Task: estimate the TASK result for the K2TlBr3 (010) surface (Immm) (9.8 Å slab).
Answer: ionization energy 5.95 eV

Q: What does HISS give for substitutional S on the Se site (SSe) (3-fold site) in a sheet of Bi2Sb2Se3Te3 (1/6 substitution) (remark: doubtful)?
A: The ionization energy is 5.97 eV.

Q: What does DFT (PBEsol) give for the PbBiO2F (010) surface (P21/m) (7.7 Å slab)?
A: The ionization energy is 5.02 eV.

Task: estimate the N12-SX result for a 2D slab of ordered Sb2S0.5Te2.5 (C2/m) (N = 2 layers).
Answer: ionization energy 4.72 eV

Q: What does r2SCAN meta-GGA give for the In3GaAlSb5 (100) surface (Imm2) (9.0 Å slab)?
A: The ionization energy is 4.79 eV.

Q: What does r2SCAN meta-GGA give for the Cd2SnGeP4 (100) surface (I-4) (14.5 Å slab)?
A: The ionization energy is 5.11 eV.

Task: estimate the r²SCAN+D3(BJ)-ATM result for the (010) surface of Ag2AuGaF6 (C2/m) (12.8 Å film).
Answer: ionization energy 6.71 eV

Q: What does HSE06 hybrid DFT give for Te substituting for S (site 1 of 3) in a sheet of Pt2S3Se (8.33% Te) (remark: doubtful)?
A: The ionization energy is 6.39 eV.

Task: estimate the HSE06 hybrid DFT result for the (100) surface of LiSrBi (Pnma) (4.0 Å film).
Answer: ionization energy 2.97 eV

Q: What does r2SCAN meta-GGA give for the (110) surface of Cs2NaTiF6 (Fm-3m) (12.3 Å film)?
A: The ionization energy is 2.69 eV.

Q: What does HSE06 hybrid DFT give for the orthorhombic perovskite bismuth indate (100) surface (Pna21) (6.0 Å slab)?
A: The ionization energy is 6.83 eV.

Q: What does HSE06+D3 give for a 2D slab of GeRhTe3 (R-3) (N = 2 layers)?
A: The ionization energy is 5.19 eV.

Q: What does HISS give for a 2D slab of ordered GaTe0.5S0.5 (C2/m) (N = 2 layers)?
A: The ionization energy is 5.96 eV.

Q: What does HSE06 hybrid DFT give for the (110) surface plane of GaNbO4 (gallium orthoniobate) (Pnc2) (8.5 Å slab)?
A: The ionization energy is 9.34 eV.

Q: What does AM05 give for a 2D slab of SnZnS2 (remark: doubtful)?
A: The ionization energy is 5.79 eV.

Q: What does HSE06 hybrid DFT give for the (100) surface plane of Rb2AgBiCl6 (rubidium silver bismuth chloride) (I4/m) (14.6 Å slab)?
A: The ionization energy is 6.68 eV.

Task: estimate the DFT (PBEsol) result for a thin (010)-oriented layer of Ba3In2Bi4 (ca. 7 Å thick, in the ordered crystal's own setting, outermost In sites occupied by Al).
Answer: ionization energy 3.23 eV

Task: estimate the DFT (PBEsol) result for the La2Zr2O5Te2 (101) surface (I4/mmm) (12.2 Å slab).
Answer: ionization energy 3.35 eV

Q: What does MGGAC give for the Ga2PBi (110) surface (I-42d) (4.2 Å slab)?
A: The ionization energy is 5.38 eV.

Task: estimate the DFT (PBEsol) result for the TlHBr2 (100) surface (I4/mcm) (7.3 Å slab).
Answer: ionization energy 6.07 eV

Q: What does r²SCAN+rVV10 give for the ordered Cs0.5Li0.5I (100) surface (P4/nmm) (11.0 Å slab)?
A: The ionization energy is 6.07 eV.

Task: estimate the r2SCAN meta-GGA result for the MgCdHg3Te5 (010) surface (Imm2) (4.6 Å slab).
Answer: ionization energy 5.45 eV

Task: estimate the HSE06 hybrid DFT result for the Cs4HgP2 (11-20) surface (R-3m) (12.2 Å slab).
Answer: ionization energy 2.36 eV

Task: estimate the vdW-DF3-opt1 result for the NaBeP (100) surface (P4/nmm) (7.5 Å slab).
Answer: ionization energy 3.78 eV

Task: estimate the HSE06 hybrid DFT result for the (110) surface of LuTaO4 (C2/m) (11.3 Å film).
Answer: ionization energy 7.56 eV

Q: What does HSE12 give for the Ga6PAs5 (100) surface (C2) (11.9 Å slab)?
A: The ionization energy is 5.55 eV.

Task: estimate the DFT-LDA result for the beta-RbCrCl3 (100) surface (12.0 Å slab) (remark: not the ground state).
Answer: ionization energy 3.67 eV

Q: What does TASK give for the (010) surface of AlNbO4 (P21212) (4.9 Å film)?
A: The ionization energy is 6.70 eV.

Task: estimate the HSE06 hybrid DFT result for the (010) surface of Cu2SnTe3 (Imm2) (19.3 Å film).
Answer: ionization energy 4.77 eV

Task: estimate the HSE06 hybrid DFT result for the (010) surface of PbHfO3 (P21/m) (5.1 Å film).
Answer: ionization energy 6.28 eV

Task: estimate the HISS result for a (001) film of CaSn2Te3 (about 13 Å thick ({110} on the underlying cubic axes), with S for the outermost Te).
Answer: ionization energy 5.45 eV

Task: estimate the HSE06 hybrid DFT result for the BaTeI (010) surface (Immm) (6.5 Å slab).
Answer: ionization energy 5.56 eV